Q: What does r²SCAN give for the 193Ir Mössbauer spectrum of IrB in P4/nmm?
A: The electric quadrupole splitting at the iridium nucleus is 0.25 mm/s, the electric field gradient (EFG) Vzz at iridium nuclei is 1.64 ×10²¹ V/m² and the asymmetry parameter η of the Ir EFG tensor is 0.00.

Task: estimate the r²SCAN result for the 193Ir Mössbauer effect in Sc₄Rh₂Ir in R3̄m, rhombohedral.
Answer: electric quadrupole splitting at the iridium nucleus -0.23 mm/s, electric field gradient (EFG) Vzz at iridium nuclei -1.47 ×10²¹ V/m² and asymmetry parameter η of the Ir EFG tensor 0.00

Q: What does r²SCAN give for the 197Au Mössbauer spectrum of Ca5Au2Ge2 in Cmce?
A: The electric quadrupole splitting at the gold nucleus is -0.77 mm/s, the electric field gradient (EFG) Vzz at gold nuclei is -6.57 ×10²¹ V/m² and the asymmetry parameter η of the Au EFG tensor is 0.82.

Task: estimate the r²SCAN result for the 197Au Mössbauer effect in Ti₃Co₂Au in P4/mmm, tetragonal.
Answer: electric quadrupole splitting at the gold nucleus -1.22 mm/s, electric field gradient (EFG) Vzz at gold nuclei -11.5 ×10²¹ V/m² and asymmetry parameter η of the Au EFG tensor 0.00

Q: What does r²SCAN give for the 197Au Mössbauer spectrum of La6AuSn2 in P-62m?
A: The electric quadrupole splitting at the gold nucleus is 0.61 mm/s, the electric field gradient (EFG) Vzz at gold nuclei is 5.71 ×10²¹ V/m² and the asymmetry parameter η of the Au EFG tensor is 0.00.

Task: estimate the r²SCAN result for the 193Ir Mössbauer effect in Ni₅Ir in Cmmm, orthorhombic.
Answer: electric quadrupole splitting at the iridium nucleus -0.39 mm/s, electric field gradient (EFG) Vzz at iridium nuclei -2.41 ×10²¹ V/m² and asymmetry parameter η of the Ir EFG tensor 0.54

Q: What does r²SCAN give for the 197Au Mössbauer effect in SrMgAgAu₂ in I4̄m2, tetragonal?
A: The electric quadrupole splitting at the gold nucleus is -2.66 mm/s, the electric field gradient (EFG) Vzz at gold nuclei is -24.6 ×10²¹ V/m² and the asymmetry parameter η of the Au EFG tensor is 0.35.

Task: estimate the r²SCAN result for the 197Au Mössbauer spectrum of LaAu in Pnma.
Answer: electric quadrupole splitting at the gold nucleus 1.73 mm/s, electric field gradient (EFG) Vzz at gold nuclei 15.0 ×10²¹ V/m² and asymmetry parameter η of the Au EFG tensor 0.74